Simulation summary

When Mo3ReS8 [P-6m2] (+2% biaxial strain in the (0001) plane, other dimensions held) is calculated with PBE+D3(BJ), the strain energy is 7.408 meV/atom and the ⟨σ_∥⟩ (tension positive) is 3.909 GPa.